Computed values

According to DD-PBE0 on HSE06 geometries, the C(i)–Sn(Si) center in silicon (charge +1, spin 1/2, about Cs symmetry, nucleus: Si with 4 Si at 2.33 to 2.36 Å, 3.39 Å from the atom with the most spin, mean of 2 alike) (remark: sensitive to the k-mesh) has a net spin on the atom (in its Voronoi cell) of 0.038 electrons.